| Crystal | Method | Remark | Electronic contribution to the reaction energy [eV] | Free energy change of the reaction at 200 °C, 1 bar of each gas [eV] | Free energy change of the reaction at 300 °C, 1 bar of each gas [eV] | Free energy change of the reaction at 400 °C, 1 bar of each gas [eV] |
|---|---|---|---|---|---|---|
| reaction 6 AlH3(N(CH3)3)(g) + WCl6(g) → W(s) + 6 AlCl(g) + 6 N(CH3)3(g) + 9 H2(g) | optB88-vdW//rev-vdW-DF2 | this method missed its lab check, putting depositions too far uphill | 4.24 | -5.39 | -7.25 | -9.12 |